{"formula": "Cs1 Hg1 S3 Sn1", "sg": "C2/m, #12", "xc": "r2SCAN+rVV10", "closest Sn–S contact distance [Å]": 2.34, "closest Hg–S contact distance [Å]": 2.36, "closest Cs–S contact distance [Å]": 3.44}